Calculated properties

La3AsO3 (C2/m) was studied in r²SCAN, where its La-projected mean phonon frequency equals 126 cm^-1, its As-projected mean phonon frequency equals 118 cm^-1 and its O-projected mean phonon frequency equals 333 cm^-1.

Within r2SCAN+U, VMnF₆ (P1̄, triclinic) is found to have a Mn-projected mean phonon frequency of 200 cm^-1, a V-projected mean phonon frequency of 364 cm^-1 and a F-projected mean phonon frequency of 280 cm^-1.

MnFeSbO6 (P42nm) was studied in r2SCAN+U, where its Mn-projected mean phonon frequency equals 336 cm^-1, its Fe-projected mean phonon frequency equals 254 cm^-1, its Sb-projected mean phonon frequency equals 234 cm^-1 and its O-projected mean phonon frequency equals 474 cm^-1.

pyrite-type MnTe₂ was studied in r2SCAN+rVV10, where its mean phonon frequency equals 112 cm^-1, its Debye temperature Θ_D based on the mean phonon frequency ⟨ω⟩ equals 215 K, its widest phononic band gap equals 29 cm^-1, its zero-point energy correction equals 20.8 meV atom⁻¹ and its specific heat c_v at 298 K equals 0.235 J/(g K).

Within r2SCAN+rVV10, RbEu2Br5 (I4/mcm) is found to have a Rb-projected mean phonon frequency of 67 cm^-1, a Eu-projected mean phonon frequency of 82 cm^-1 and a Br-projected mean phonon frequency of 98 cm^-1.

Within r²SCAN, Ir₂BaO₆ (R3, rhombohedral) is found to have a Ba-projected mean phonon frequency of 91 cm^-1, an Ir-projected mean phonon frequency of 195 cm^-1 and an O-projected mean phonon frequency of 449 cm^-1.

Within r2SCAN+rVV10, Ca6TeSe5 (C2/m) is found to have a Ca-projected mean phonon frequency of 174 cm^-1, a Te-projected mean phonon frequency of 106 cm^-1 and a Se-projected mean phonon frequency of 127 cm^-1.

Within r2SCAN+rVV10, K3BiSe3 (P213) is found to have a K-projected mean phonon frequency of 113 cm^-1, a Bi-projected mean phonon frequency of 83 cm^-1 and a Se-projected mean phonon frequency of 110 cm^-1.

Within r2SCAN+rVV10, CaI₂·2H₂O (C2/m, monoclinic) is found to have a Ca-projected mean phonon frequency of 180 cm^-1, an O-projected mean phonon frequency of 349 cm^-1, a H-projected mean phonon frequency of 1584 cm^-1 and an I-projected mean phonon frequency of 64 cm^-1.

AgYP₂Se₆ (P3̄1c, trigonal) was studied in r2SCAN+rVV10, where its Ag-projected mean phonon frequency equals 37 cm^-1, its Y-projected mean phonon frequency equals 141 cm^-1, its P-projected mean phonon frequency equals 375 cm^-1 and its Se-projected mean phonon frequency equals 136 cm^-1.

Within r²SCAN, RhSrTeO₆ (P3̄1c, trigonal) is found to have a Sr-projected mean phonon frequency of 126 cm^-1, a Rh-projected mean phonon frequency of 266 cm^-1, a Te-projected mean phonon frequency of 242 cm^-1 and an O-projected mean phonon frequency of 454 cm^-1.

Within r²SCAN, rock-salt CaS (Fm-3m) is found to have a Ca-projected mean phonon frequency of 187 cm^-1 and a S-projected mean phonon frequency of 216 cm^-1.

LiCsCl₂ (P4/nmm, tetragonal) was studied in r2SCAN+rVV10, where its Cs-projected mean phonon frequency equals 60 cm^-1, its Li-projected mean phonon frequency equals 274 cm^-1 and its Cl-projected mean phonon frequency equals 131 cm^-1.

Within r2SCAN+rVV10, NH₄NaPO₃F·H₂O (Pc, monoclinic) is found to have a Na-projected mean phonon frequency of 199 cm^-1, a P-projected mean phonon frequency of 632 cm^-1, an O-projected mean phonon frequency of 453 cm^-1, a N-projected mean phonon frequency of 620 cm^-1, a H-projected mean phonon frequency of 1728 cm^-1 and a F-projected mean phonon frequency of 329 cm^-1.

ZrSi2O6 (C2/c) was studied in r²SCAN, where its Zr-projected mean phonon frequency equals 236 cm^-1, its Si-projected mean phonon frequency equals 591 cm^-1 and its O-projected mean phonon frequency equals 512 cm^-1.

Within r²SCAN, Al4GeS7 (Pmn21) is found to have an Al-projected mean phonon frequency of 328 cm^-1, a Ge-projected mean phonon frequency of 124 cm^-1 and a S-projected mean phonon frequency of 242 cm^-1.

ScInO3 (P63/mmc) was studied in r²SCAN, where its Sc-projected mean phonon frequency equals 315 cm^-1, its In-projected mean phonon frequency equals 157 cm^-1 and its O-projected mean phonon frequency equals 416 cm^-1.

Within r²SCAN, ScHoS₃ (Pnma, orthorhombic) is found to have a Ho-projected mean phonon frequency of 93 cm^-1, a Sc-projected mean phonon frequency of 222 cm^-1 and a S-projected mean phonon frequency of 237 cm^-1.

Within r2SCAN+U, IrNiAgF₆ (P3̄1c, trigonal) is found to have an Ag-projected mean phonon frequency of 87 cm^-1, a Ni-projected mean phonon frequency of 229 cm^-1, an Ir-projected mean phonon frequency of 174 cm^-1 and a F-projected mean phonon frequency of 321 cm^-1.

PdCaTeO₆ (P3̄1c, trigonal) was studied in r²SCAN, where its Ca-projected mean phonon frequency equals 203 cm^-1, its Pd-projected mean phonon frequency equals 274 cm^-1, its Te-projected mean phonon frequency equals 250 cm^-1 and its O-projected mean phonon frequency equals 472 cm^-1.

SrGaO₄B (Pccn, orthorhombic) was studied in r²SCAN, where its Sr-projected mean phonon frequency equals 138 cm^-1, its Ga-projected mean phonon frequency equals 256 cm^-1, its B-projected mean phonon frequency equals 894 cm^-1 and its O-projected mean phonon frequency equals 481 cm^-1.

CrGa₂S₄ (P1̄, triclinic) was studied in r2SCAN+rVV10, where its Ga-projected mean phonon frequency equals 176 cm^-1, its Cr-projected mean phonon frequency equals 178 cm^-1 and its S-projected mean phonon frequency equals 256 cm^-1.

In₂BaP₂ (P2₁/m, monoclinic) was studied in r2SCAN+rVV10, where its Ba-projected mean phonon frequency equals 81 cm^-1, its In-projected mean phonon frequency equals 115 cm^-1 and its P-projected mean phonon frequency equals 243 cm^-1.

Within r2SCAN+rVV10, γ-GaSe (R3m) is found to have a Ga-projected mean phonon frequency of 173 cm^-1 and a Se-projected mean phonon frequency of 155 cm^-1.